Computed values

Formula, Space group, Case, Functional, Remark, Result
lithium iron lead oxide (LiFePb2O6), "C2/c, no. 15", "(010) facet, t_film = 7.9 Å", GGA-PBEsol, not the ground state, surface energy 0.55 J/m²
Sr3Al2SnGe, Imm2, "(100) surface, 8.7 Å film", GGA-PBEsol, doubtful, density of states within about 0.2 eV of the Fermi level 0.459 states/eV per atom
FeCo3Si4, R3, "neutral Fe vacancy, 32-atom cell", r2SCAN+rVV10, doubtful, net spin moment of the cell 3.519 μB
CoAg2Cu2 intermetallic, "Fmmm, no. 69", -, MACE-MPA-0 (machine-learned potential), -, volume 14.3 Å³ per atom
indium aluminum antimonide (InAl4Sb5), "I-4, no. 82", "(100) facet, t_film = 14.8 Å", HISS+SOC, -, calculated smallest direct gap 0.742 eV
Nb2PdS3Se3, "Cm, no. 8", -, r2SCAN+D3(BJ), -, energy of formation -0.92 eV per atom
TiRh2Al intermetallic, "I4/mmm, no. 139", -, PET-MAD-S 1.6 (machine-learned potential), without LO-TO splitting, top optical phonon 317 cm⁻¹
L12 Fe3Ge, -, -, PBEsol+DMFT, -, largest lasting moment of a d shell in the paramagnet 1.498 μB; largest instantaneous moment of a d shell 2.175 μB
Ni2CuAl4 intermetallic, "R3m, no. 160", -, EAM (force field), doubtful: it relaxed to a cell whose proportions differ from the given one's by over 8%; without LO-TO splitting, top optical phonon 295 cm⁻¹
SbAsO3, "P2_1/c, no. 14", -, HSE06+D3, -, calculated band gap 4.59 eV
pyrite-type ruthenium dioxide, -, "As on the Ru site, site fraction 1/8", r2SCAN meta-GGA, -, substitution energy 1.21 eV
Zn5SSe3Te, R3m, "Cl substituting for S, 1 in 4", r2SCAN meta-GGA, -, lattice constant a 4.073 Å; lattice constant c 49.41 Å; mean distance from the doped site to its 4 nearest neighbours 2.640 Å; change in volume per atom 1.963 %